Simulation summary

According to DFT-r2SCAN, Fe7Pt6 in R-3m, #166 has a largest atomic magnetic moment of 3.01 μB, a magnetization of 1.47 T, a magnitude of the spin polarization at the Fermi level of 53 % and an E(lowest non-FM order) − E(FM) of 28 meV per magnetic atom.
According to r2SCAN, from the optical spectrum, Tc2Fe3Si in I41/amd has a conduction-electron plasma energy of 2.19 eV.
At the DFT-r2SCAN level, MnFe4Ga(001) surface in P-1, #2 shows an E_surf of 2.0 J/m^2.
According to r2SCAN+rVV10, ordered Mg0.5Zn0.5Te in P-4m2, #115 has a lattice thermal conductivity κ_a at 300 K from r2SCAN BTE calculations of 12.43 W/m·K, a BTE-calculated b-direction phonon thermal conductivity κ_ph at 300 K in r2SCAN of 12.43 W/m·K, a κ_ph ∥ c (300 K, BTE, r2SCAN) of 10.71 W/m·K, a mean free path above which phonons carry half of the heat at 300 K (Boltzmann transport, r²SCAN) of 221.7 nm, a κ_L (avg., isotopically pure, 300 K, r2SCAN-BTE) of 12.30 W/m·K and a Γ_4ph/Γ_total of heat-carrying phonons at 300 K (r2SCAN, BTE) of 21.0 %.
According to r2SCAN+rVV10, the (10-2) surface of NdBi3S6 in P21/m has an E_surf of 0.5 J/m^2.
At the Boltzmann equation in r2SCAN level, AgZnInTe3 in Cm, #8 shows a proportion of κ_L due to wave-like phonon tunnelling at 300 K (Boltzmann equation, r2SCAN) of 2.43 %, a lattice thermal conductivity anisotropy κ_max/κ_min at 300 K (r2SCAN) of 1.25, a lattice thermal conductivity along the least conductive direction at 300 K (r2SCAN) of 2.28 W/m·K, a mean fractional phonon linewidth ⟨Γ/ω⟩ at T = 300 K from r²SCAN of 2.7 % and an average κ_L at 300 K (BTE, r2SCAN) of 2.54 W/m·K.
At the DFT-r2SCAN level, RbK2TbV2O8 in P-3m1, #164 (remark: without LO-TO splitting) shows a highest phonon wavenumber at q = 0 (without LO–TO splitting) of 955 1/cm.
According to DFT-r2SCAN, YCu2Al in Fm-3m has an atomic volume of 17 Å^3/atom.
According to r2SCAN+rVV10, Sc2Mg2Zn in I4/mmm, #139 has a ρ of 3.21 g/cm^3, an energy above the lowest-energy combination of other phases of 11 meV/atom, an E_coh of 2.92 eV per atom and a total DOS at the Fermi energy of 0.69 per eV per atom.
According to HSE06 with spin-orbit coupling, Cu2HgSnSe2S2 in C2, #5 has a Rashba character of the spin texture around the conduction band minimum in HSE06 of 96 % and a Rashba contribution to the spin texture at the valence band edge (HSE06) of 34 %.
According to DFT-r2SCAN, Sc2Cu5Ga3(011) surface in Cmc2_1, #36 has an E_surf of 1.5 J/m^2.
At the DFT-r2SCAN level, CaNi2Si in P6_3/mmc, #194 shows a current spin polarization (I_maj − I_min)/(I_maj + I_min) of 0.00 %, a lowest Drude plasma frequency in any crystal direction of 2.42 eV, a max. eigenvalue of the ω_p tensor of 6.34 eV, a resistivity–MFP product of 10.7 10⁻¹⁶ Ω m², a ρλ along the best axis of 7.8 10⁻¹⁶ Ω m² and a resistivity × electron MFP, worst axis of 40.1 10⁻¹⁶ Ω m².